Computed values

formula, space group, case, theory, remark, result
amorphous-phase Ga2O3, -, "Ga atom (bonded to 4 O and 1 H; to 4 O without the defect; 1.97 Å from the defect) at an O vacancy holding one H (charge -1; as H on metal; the missing O was bonded to 3 Ga; nearest metals Ga at 2.0 Å, Ga at 2.0 Å, Ga at 2.6 Å, Ga at 2.7 Å and Ga at 3.0 Å)", LAK on r2SCAN geometries, such values missed their lab check; a learned potential made the glass; metals trap two of the electrons, quadrupole interaction constant C_Q of the ⁷¹Ga nucleus 31.3 MHz
OH-terminated MgO(111) with a bridging OH density of 13.1 nm⁻², -, "surface O atom (bonded to H and 3 Mg, and to In of the adsorbate; donating 2 H bonds to O; 0.2 Å above the adsorbate-free surface's top heavy atom) beside intact adsorbed InMe3, coverage 1.09 per nm²", r2SCAN ΔSCF on r2SCAN+rVV10 geometries, "its lab check passed, but had no case like this", binding energy Eb of the oxygen 1s level with respect to the vacuum level of the surface without adsorbates (calibrated to one measured line) 534.34 eV; O 1s binding energy shift relative to the substrate peak 2.11 eV; initial-state component of the O 1s binding energy shift with respect to the substrate line 1.92 eV; final-state (screening) contribution to the O 1s binding energy shift from the substrate line 0.19 eV
wurtzite gallium nitride, "P63mc, hexagonal", "complex formed by manganese substituting for gallium and a gallium-site vacancy, charge +2, spin 5/2, about Cs symmetry, nucleus: Ga with 4 N at 1.93 to 1.95 Å, 6.11 Å from the atom with the most spin, mean of 2 alike", DD-PBE0 on HSE06 geometries, a state with opposed spins is lower; the ground state is unsure, nuclear quadrupole coupling constant (NQCC) of gallium-69 12.0 MHz; spin density integrated over the atom's Voronoi cell -0.004 electrons
"the aqueous cleavage of the In-O bond of In(OH)2(H2O)-OGa(OH)2(H2O) (a cluster model of an oxide of In, Ga, Zn or Sn, such as IGZO or ITO) by HF with H3O⁺", -, "3 further explicit waters, etchant at 1 mol/L, its parts already together, a path on which the metal first binds the new group", r2SCAN-D4/SMD//B3LYP-D4, "this method missed its lab check; includes the metal's uptake of water; the metal may hold too few waters; forms with a further bridge, which can be much lower, were left out", "G_rel(TS2) at 25 °C (In–O bond rupture, isolated reactants = 0) -82.5 kJ mol⁻¹"
stack of N-terminated rock-salt TaN(111) (bottom) and fcc Al(111) (top), -, "listed from the bottom up, matched at 13:16 surface cells, strained by up to 0.4%, each crystal's close-packed rows turned from the last one's by 14°", LAK + Landauer transport, the same calculation in r2SCAN missed its lab check on sharp joins of pure metals; an idealized interface; a layer is distorted or partly rebuilt, areal resistance 5.13 fΩ m²; areal Landauer conductance 0.1727 ×10¹⁵ S/m²
NH2 adsorbed on Mo(321) already carrying 6.3 Br adatoms per square nanometre, -, 1.11 nm² cell, optB88-vdW//rev-vdW-DF2, the same calculation in rev-vdW-DF2 missed its lab check on clean surfaces, ΔE_form (ref. NH3(g) and H2(g)) -1.20 eV; adsorption energy penalty vs. the clean surface (positive = weaker binding) 0.55 eV
hydroxylated rutile SnO2(110) with 4.7 terminal OH and 4.7 μ-OH per nm², -, "reaction O-H* + Ga(NMe2)3 → O-Ga(NMe2)2* + HNMe2 (first ligand exchange), 1.29 nm² cell", RPBE//r2SCAN+rVV10, not checked against measurements; sensitive to the slab's thickness, "reaction energy after desorption of the gaseous product, relative to the separated reactants 0.06 eV; energy of reaction from isolated reactants to adsorbed products, before any product desorbs -0.71 eV; energy of desorption of the gaseous product 0.76 eV"
GaN with Si3N4 films on its polar faces, -, N atom (bonded to 1 H at 1.02 Å and 3 Ga at 1.92 to 1.95 Å; 3.2 Å from the defect's centre; 1.0 Å into the GaN from the interface at the N face (000-1) of GaN) at a Si dangling bond (backed by three N) with added OH (charge 0; 1.4 Å into the amorphous Si3N4 from the interface at the N face (000-1) of GaN) in a stack, r2SCAN ΔSCF on HSE06 geometries, atoms' shifts narrowly missed their lab check; one small model of the interface, ΔBE(N 1s) vs. the interior average of defect-free GaN 0.76 eV
hydroxylated m-ZrO2(-111) slab with 4.5 bridge-bonded OH per nm² of surface, -, "O atom (bonded to C, and to Zr of the surface) of intact adsorbed tBuCOOH, coverage 0.75 per nm²", r2SCAN on r2SCAN+rVV10 geometries, "at best metastable, as a reacted form is lower", "ground-state partial charge on O from Bader analysis -1.27 e; net Bader charge of the core-ionized oxygen atom, core-hole charge included -0.73 e; adsorbate Bader electron gain in the core-hole state (overstates charge transfer) 0.13"
hydroxylated (0001) slab of wurtzite ZnO (bridging OH: 5.6 nm⁻²), -, "surface Zn atom (bonded to 3 O, and to O of the adsorbate; 1.1 Å below the adsorbate-free surface's top heavy atom; one of 2 alike) beside the adsorbed product of the step OH* + AcOH → OAc* + H2O, coverage 0.92 per nm²", PBEsol ΔSCF on r2SCAN+rVV10 geometries, the slab has an unscreened polarization field; the slab's own field lowers the top's lines by roughly 0.2 eV against the substrate's; the product may have lower forms, Zn 2p3/2 binding energy shift relative to the substrate peak 0.21 eV
non-crystalline In-Ga oxide of metal composition In:Ga = 1:5, -, "O atom (bonded to 3 Ga; 2.90 Å from the defect) at an O vacancy (charge 0; the missing O was bonded to 3 Ga; nearest metals Ga at 1.5 Å, Ga at 1.5 Å, Ga at 3.4 Å, Ga at 3.7 Å and Ga at 3.7 Å)", HSE06 on r2SCAN geometries, such values missed their lab check; a learned potential made the glass; includes a lasting rearrangement of the glass, ¹⁷O C_Q 5.84 MHz
H-terminated Ge(100)-(2×1) with one H per dimer atom, -, "reaction Ge-H* + AlCl3 → Ge-Cl* + AlHCl2 (ligand's swap with surface hydrogen), 1.28 nm² cell", HSE06-D3(BJ)//r2SCAN+rVV10, not checked against measurements, "energy barrier measured from the adsorbed state 0.81 eV; transition-state energy relative to the separated reactants -0.24 eV; Ea,rev (from adsorbed products) 0.35 eV; overall barrier height, largest energy difference between any state and a later, higher one, counting desorption 1.70 eV"
reaction Ru(CH2CHCHCH2)(PhEt)* → Ru(CH2CHCCH2)(PhEt)* + H* on Ru(10-15) precovered with 11.8 H per nm², -, "1.69 nm² cell, PhEt: ethylbenzene", harmonic transition-state theory on RPBE//rev-vdW-DF2, "may be too fast, as any rise to the separated fragments isn't counted", "log10 of the reactive sticking probability at 300 °C, assuming no blocking by the layer -12.1"
Ni bulk crystal, Fm-3m, etch reaction Ni(s) + CO(g) → Ni(CO)(g), rev-vdW-DF2//r2SCAN+rVV10, not checked against measurements, overall energy of reaction per atom etched 2.24 eV
solid Ti(C9H27Si4)(NMe2)3 (C9H27Si4 has SMILES C[Si](C)(C)[Si-]([Si](C)(C)C)[Si](C)(C)C), -, "molecular crystal, space group R3c, 2 formula units per primitive cell, hypothetical packing copied from the Hf analogue", rev-vdW-DF2, this method missed its lab check on differences between like compounds, ΔZPE of sublimation -3.3 kJ mol⁻¹
shorted FeCAP made of (001)-oriented Pca21 ZrO2 and Pt(110) electrodes, -, "8 cation planes thick, fcc Pt strained to fit the film, abrupt single-domain model, polarization counted from cubic fluorite, polarized from bottom to top, with one O moved from the film's outermost layer into the electrode at the top interface, one per 80 Å², neutral cell, planes counted from the interface that the polarization points away from", r2SCAN+rVV10, not checked against measurements; the electrode is strained by up to 5.3%; an electrode reconstructed; the defect may be spread over several sites, out-of-plane component of the cation–anion relative polar displacement for cation layer 2 0.33 Å; out-of-plane component of the cation–anion relative polar displacement for cation layer 3 0.33 Å; out-of-plane component of the cation–anion relative polar displacement for cation layer 4 0.33 Å; out-of-plane component of the cation–anion relative polar displacement for cation layer 5 0.34 Å; out-of-plane component of the cation–anion relative polar displacement for cation layer 6 0.35 Å; out-of-plane component of the cation–anion relative polar displacement for cation layer 7 0.36 Å